Simulation summary

Crystal & Space group & System & Theory & Result \\
\hline
orthorhombic Zr₂IrPtGaAl & #38 & - & PET-OMAD-S (machine-learned potential) & cell volume per atom 16.7 Å³ per atom \\
orthorhombic Ba₂CdSb₂ (100) surface & #36 & 9.7 Å film & DFT (LDA) & computed energy gap 0.53 eV \\
ZrO₂ & - & (110) slab, about 7 Å thick & HSE12s & computed energy gap 5.43 eV \\
ZrTi₂SnSe₈ & - & ultrathin sheet & DFT-PBEsol & vacuum work function 5.50 eV \\